Computed values

r²SCAN predicts that a (10-17) slab of InAg5Mg4 (space group R-3m) has a work function of 4.02 eV.